Calculated properties

With RPBE, we obtain for a single indium adatom on the (111) surface of TiN with a full monolayer of fluorine where the next nitrogen layer would be (remark: the same calculation in r2SCAN+rVV10 missed its lab check on barriers; an idealized termination) an Ea for hopping along the fast-diffusion direction of 0.052 eV.
Calculations on gaseous AlMe3 (name: trimethylaluminium (TMA)) with binary-encounter-Bethe (BEB) theory on G0W0 levels//ωB97X-D3(BJ) (remark: not checked against measurements) yield an electron collisional ionisation rate coefficient in a Maxwellian plasma with kT_e = 2 eV of 3.2e-16 m³/s, an electron collisional ionisation rate coefficient in a Maxwellian plasma with kT_e = 3 eV of 2.8e-15 m³/s, an electron collisional ionisation rate coefficient in a Maxwellian plasma with kT_e = 5 eV of 1.9e-14 m³/s and an electron collisional ionisation rate coefficient in a Maxwellian plasma with kT_e = 10 eV of 9.7e-14 m³/s.
With r2SCAN, we obtain for 3C-SiC:In (F-43m, [In] = 1.8×10²¹ cm⁻³, 3.7% of C sites) (neutral dopants on a regular lattice, r2SCAN cell of the dopant-free crystal, SOC off) (remark: the same calculation in HSE06 missed its lab check) a calculated shift in bandgap energy from the undoped to the doped crystal (host-like band edges) of 0.274 eV.
With r2SCAN, we obtain for a Ga atom (bonded to 4 O; 3.97 Å from the defect) at interstitial H (charge -1; as a hydroxyl; nearest metals Ga at 2.4 Å, In at 2.8 Å, In at 3.0 Å, In at 3.2 Å and Ga at 3.2 Å) in amorphous InGaZnO_x (In/Ga/Zn molar ratio 3/2/1) (remark: such values missed their lab check; a learned potential made the glass; it may ionize in a larger cell; metals trap two of the electrons, and in HSE06 such forms are almost never as stable as charge +1; includes a lasting rearrangement of the glass) a ⁷¹Ga NMR quadrupolar coupling parameter C_Q of 16.0 MHz and a η (EFG) of 0.79.
With r²SCAN ΔSCF, we obtain for the lanthanum-scandium pair (La_Zr–Sc_Hf) in ordered Hf₀.₅Zr₀.₅O₂ (Pc) (polar orthorhombic phase, Hf and Zr in alternate (001) planes, charge 0, atom: O with 1 O at 1.49 Å, 1 Sc at 2.14 Å, 1 Zr at 2.15 Å and 1 La at 2.55 Å, 2.1 Å from the defect) (remark: such values missed their lab check; less sure, as charge may have moved towards the hole) a ΔEB(O 1s) relative to the same site in the perfect lattice of 2.96 eV, an O 1s XPS chemical shift vs. the mean of all oxygen sites in the defect-free crystal of 2.74 eV and a screening contribution to the O 1s binding-energy shift with respect to the corresponding site in the pristine crystal of 0.00 eV.
With r2SCAN, we obtain for crystalline InGaZnO₄ (R3m) containing 4.9×10²⁰ cm⁻³ of substitutional W on 4% of the Ga positions (Ga and Zn in different layers, q = 0 dopant with periodic images, r2SCAN lattice of the undoped host, site point group 3m, no SOC) (remark: not checked against measurements) a calculated undoped host band gap of 1.749 eV.
Calculations on an interstitial N₂ molecule in a-GaZnO with Ga:Zn = 5:1 with DD-PBE0 (remark: a learned potential made the glass; not checked against measurements; a lower hop is often missed; one hop doesn't show how mobile it is) yield a site-to-site standard deviation of the lowest activation energy for a single N₂ hop (sites beside voids, charge 0) of 0.84 eV.
Calculations on the aqueous equilibrium [Ce(H2O)8]³⁺ + CHO2⁻ ⇌ [Ce(CHO2)(H2O)7]²⁺ + H2O (ligand, in any protonation state: formate) with ωB97M-V/C-PCM//B3LYP-D4 with no outer waters (remark: the same calculation in ωB97M-V/SMD missed its lab check) yield a log10 of the stability constant at 25 °C of 11.8.
Calculations on the gas-phase dissociative electron attachment e⁻ + BCl2(hfac) → BCl(hfac) + Cl⁻ (hfac: hexafluoroacetylacetonato) with PBE0-D3(BJ)//ωB97X-D3(BJ) (remark: not checked against measurements) yield a 0 K thermochemical threshold energy of -0.98 eV.
Calculations on a near-interfacial O vacancy in the Al₂O₃/GaAs(001) heterostructure (Ga-terminated substrate) (0.1 Å into the amorphous Al2O3 from interface 2, the lower cation-terminated (001) face of GaAs against Al2O3, at a site bonded to 1 Al + 2 Ga) with HSE06 (remark: one site in one model) yield a total spin magnetization in charge state -1 of 1 Bohr magnetons, a smallest Al-Ga spacing across the vacancy for defect charge -1 of 2.48 Å and a largest local magnetic moment by Hirshfeld analysis, on Ga, charge state -1 of 0.32 Bohr magnetons.
With PBEsol on r²SCAN geometries, we obtain for an additional Ni atom in phosphosilicate glass (PSG) containing one P atom for every eight Si atoms (averaged over the lowest-energy site in each cell) (remark: not checked against measurements; the glass is a bond-switching model; this method may prefer other sites) a donor level (+1/0) above Ev of 2.74 eV and an acceptor level (0/-1) above Ev of 3.66 eV.
With r2SCAN, we obtain for an O atom (bonded to 3 In; to 4 In without the defect; 3.25 Å from the defect) at an O vacancy holding two H (charge +2; as one H on metal and a hydroxyl; the missing O was bonded to 4 In; nearest metals In at 2.1 Å, In at 2.5 Å, In at 2.6 Å, In at 3.1 Å and In at 3.7 Å) in amorphous InGaZnO_x (In/Ga/Zn molar ratio 3/1/1) (remark: such values missed their lab check; a learned potential made the glass) a ¹⁷O quadrupolar coupling constant C_Q of -3.84 MHz and a η (EFG) of 0.52.
Calculations on oxygen vacancy in amorphous indium–silicon–zinc oxide (In:Si:Zn atomic ratio 3:1:2) (averaged over 3 sites whose O site has 2 In and 1 Si neighbours) with HSE06 (remark: a learned potential made the glass; probably too shallow; leaves out levels buried in the valence band; some of its traps are shallow in r2SCAN, and may ionise in a larger cell) yield a filled Kohn-Sham defect level relative to the conduction band minimum, charge 0 of -1.37 eV.
Calculations on HCOOH(ads) → COOH(ads) + H(ads) on Ru(0001) with 1.3 nm⁻² of preadsorbed 2,3-dimethylbutadiene (1.59 nm² cell, dmbd: 2,3-dimethylbutadiene) with harmonic transition-state theory on RPBE//rev-vdW-DF2 (remark: any barrier to entering the layer is left out) yield a common logarithm of the reaction probability per surface collision from the gas phase at 300 °C, layer blocking not included of -7.9.
With harmonic transition-state theory on RPBE//rev-vdW-DF2, we obtain for fluorine loss from adsorbed SiF₃I (SiF₃I* → SiF₂I* + F*) on the Mo/Si-terminated (110) slab of tetragonal MoSi₂ (remark: only an estimate, as no saddle converged) a log10(kf/s⁻¹) at 200 °C of 4.3, a log10(kf/s⁻¹) at 300 °C of 5.8, a log10(kf/s⁻¹) at 400 °C of 6.8, a log₁₀(k_−1/s⁻¹), reverse step, per site with θ = 1 for each reacting adsorbate, T = 300 °C of -1.1 and a base-10 logarithm of the reactive sticking coefficient at 300 °C of -10.4.
With RPBE on rescaled r²SCAN geometries, we obtain for the B-H interstitial pair in cubic Mo (Im3̄m) (108-site supercell, B–H distance 1.91 Å, 3 shared host neighbors, B coordinated by 6 Mo and H by 4 Mo) (remark: not checked against measurements) a binding energy of the complex (positive if association is favoured) of -0.145 eV.
Calculations on the second intermediate in the aqueous cleavage of the Si-N bond of Si(NHSiH₃)(NH₂)₂-NH₂ (a cluster model of silicon nitride) by acid hydrolysis with H₃O⁺ (3 further explicit waters, etchant at 1 mol/L, associative path; at this point: adduct) with B3LYP-D4/C-PCM yield a d(Si–O) of the new bond of 1.946 Å.
With rev-vdW-DF2, we obtain for the reaction SiH3Cl* → SiH2Cl* + H* on Si-terminated IrSi(011) (axes b < a < c) precovered with 5.1 F per nm² (1.57 nm² cell) (remark: not checked against measurements; it may split as it lands) a reaction energy at infinite separation of the adsorbed species of -1.25 eV.
With ωB97M-V/SMD//B3LYP-D4, we obtain for the splitting of the silicon–hydrogen bond of Si(SiH₃)₃–H (a cluster mimicking silicon) by the F⁻ anion in water (no extra explicit H2O, [etchant] = 1 M, associative mechanism) (remark: this method missed its lab check; no saddle was found, so a constrained structure stands in for it; in ωB97M-V/SMD it lies below a neighboring minimum, so is no barrier from that side; with so few waters the separated reactants lie too high, so the etchant seems too reactive) a free energy of the second transition state (Si–H bond breaking) relative to the isolated reactants at 25 °C of 67.1 kJ mol⁻¹.
Calculations on polar orthorhombic Hf₀.₅Zr₀.₅O₂ (space group 29) with a cation-site Ce fraction of 12.5% ((111) thin film, in-plane biaxial strain -2%, one Hf₁₄Zr₁₄Ce₄O₆₄ quasirandom supercell, homogeneous ferroelectric switching along the Pbcm path in which O²⁻ penetrates the cation planes) with PBEsol (remark: the same calculation in r2SCAN+rVV10 missed its lab check; real films switch at far lower fields) yield an intrinsic coercive field from the maximum slope of the switching path, forward of 15.4 MV/cm and an intrinsic Ec from the steepest slope of the path (backward) of 14.2 MV/cm.
With DD-r²SCAN, we obtain for the boron-phosphorus pair (B_Si–P_Si) in sinoite (Si₂N₂O) (lowest-energy structure taken separately for each charge) (remark: not checked against measurements) an Ω_rel at q = 0 of -7.6 Å3, a formation energy sensitivity to equibiaxial tensile strain in the (001) plane for the defect with charge 0, ∂E_form/∂ε of 28 meV/% and a slope of defect formation energy vs. axial tensile strain, uniaxial stress in the [100] direction, q = 0 of -64 meV/%.
Calculations on the reaction 5 Ni(CH2CHCH2)Cp(g) + 8 AlI3(g) + 5/2 H2(g) → Ni5Al3(s) + 5 AlCp(g) + 5 C2H2(g) + 12 I2(g) + 5 CH4(g) with ωB97M(2) with measured sublimation enthalpies and rev-vdW-DF2's formation energy of the solid (remark: the same calculation in ωB97M-V missed its lab check) yield an enthalpy of reaction at 298 K of 32.99 eV.
Calculations on an O atom (bonded to H and C, and to Cu of the surface; donating an H bond to O) of intact adsorbed MeOH on bare Cu2O(111) (coverage 0.81 per nm²) with r²SCAN on r²SCAN+rVV10 geometries (remark: another termination may be more stable; the surface is metastable, as it has a lower form; includes a rearrangement of the slab) yield a ground-state Bader charge of O of -1.21 e, a Bader charge of O with the core hole (hole charge included) of -0.80 e and a Bader electron gain ΔN of the adsorbate in response to core ionization (overestimates the transferred charge) of 0.25.
With transition-state theory on HSE06-D3(BJ)//r²SCAN+rVV10, we obtain for the etch step CH2F2(g) → CH2F (on 1 O and 1 Sn) + F (on 1 Sn) (CH2F2 breaking its C-F bond) on clean rutile-type SnO₂(110) (1.29 nm² supercell) (remark: not checked against measurements; sensitive to the slab's thickness) a log10(r/s⁻¹) for barrier crossing per vacant site from the gas at 1 Torr and 250 °C of -3.9, a log10(r/s⁻¹) for barrier crossing per vacant site from the gas at 1 Torr and 600 °C of -1.7, a log10 of the rate constant in s⁻¹ for reaction from the adsorbed state at 25 °C of -8.2, a log10 of the rate constant in s⁻¹ for reaction from the adsorbed state at 250 °C of 0.6 and a log10 of the rate constant in s⁻¹ for reaction from the adsorbed state at 600 °C of 5.3.